We ran r²SCAN+rVV10 on CmH₂Br [R3̄m] and found that its electron affinity (EA) of a single layer is 3.83 eV, its monolayer thickness excluding van der Waals radii is 7.22 Å, its strain ε of the layer when freed from the bulk is 0.0 %, its bulk interlayer spacing is 10.36 Å and its minimum interlayer atom–atom distance is 3.85 Å.
We ran r²SCAN+rVV10 on InSbTe3 [P21/m] and found that its electron affinity (EA) of a single layer is 5.06 eV, its monolayer thickness excluding van der Waals radii is 7.24 Å, its bulk interlayer spacing is 10.37 Å and its minimum interlayer atom–atom distance is 4.00 Å.
We ran r²SCAN+rVV10 on Ni₃PdSe₈ [C2/m] and found that its electron affinity (EA) of a single layer is 4.99 eV, its monolayer thickness excluding van der Waals radii is 2.57 Å, its bulk interlayer spacing is 5.48 Å and its minimum interlayer atom–atom distance is 3.43 Å.
We ran r²SCAN+rVV10 on C₃₂H₂₈CaO₁₄PbS₄ [C2/m] and found that its electron affinity (EA) of a single layer is 4.45 eV, its monolayer thickness excluding van der Waals radii is 14.50 Å, its bulk interlayer spacing is 11.68 Å and its minimum interlayer atom–atom distance is 2.20 Å.
When C₂₆H₂₂Bi₂Br₆S₄ [P1̄] is calculated with r²SCAN+rVV10, the electron affinity (EA) of a single layer is 3.28 eV, the monolayer thickness excluding van der Waals radii is 6.44 Å, the bulk interlayer spacing is 6.72 Å and the minimum interlayer atom–atom distance is 2.06 Å.
When TaOAt₂ [C2/m] is calculated with r²SCAN+rVV10, the electron affinity (EA) of a single layer is 3.64 eV, the monolayer thickness excluding van der Waals radii is 4.84 Å, the bulk interlayer spacing is 7.70 Å and the minimum interlayer atom–atom distance is 4.09 Å.
When Mg₂Ga₂Te₂S₃ [P3̄m1] is calculated with r²SCAN+rVV10, the electron affinity (EA) of a single layer is 3.28 eV, the monolayer thickness excluding van der Waals radii is 12.41 Å, the strain ε of the layer when freed from the bulk is 0.0 %, the bulk interlayer spacing is 16.01 Å and the minimum interlayer atom–atom distance is 4.25 Å.
We ran r²SCAN+rVV10 on Ca₂CdBr₆ [C2/m] and found that its electron affinity (EA) of a single layer is 3.49 eV, its monolayer thickness excluding van der Waals radii is 3.17 Å, its strain ε of the layer when freed from the bulk is 0.0 %, its bulk interlayer spacing is 6.30 Å and its minimum interlayer atom–atom distance is 3.91 Å.
When niobium ditelluride (NbTe₂) [P6₃/mmc] is calculated with r²SCAN+rVV10, the electron affinity (EA) of a single layer is 5.10 eV, the net magnetic moment of the monolayer is 1 μB per formula unit, the monolayer thickness excluding van der Waals radii is 3.66 Å, the strain ε of the layer when freed from the bulk is -0.3 %, the bulk interlayer spacing is 6.90 Å and the minimum interlayer atom–atom distance is 3.91 Å.
When B2TeO5 [C2/c] is calculated with r²SCAN+rVV10, the electron affinity (EA) of a single layer is 3.20 eV, the monolayer thickness excluding van der Waals radii is 3.67 Å, the bulk interlayer spacing is 4.61 Å and the minimum interlayer atom–atom distance is 2.83 Å.
We ran r²SCAN+rVV10 on CoTeCl [C2/m] and found that its electron affinity (EA) of a single layer is 4.39 eV, its monolayer thickness excluding van der Waals radii is 2.67 Å, its bulk interlayer spacing is 5.85 Å and its minimum interlayer atom–atom distance is 3.76 Å.
When Bi(NO₃)(SeO₃) [C2/c] is calculated with r²SCAN+rVV10, the electron affinity (EA) of a single layer is 3.64 eV, the monolayer thickness excluding van der Waals radii is 6.43 Å, the bulk interlayer spacing is 7.04 Å and the minimum interlayer atom–atom distance is 2.87 Å.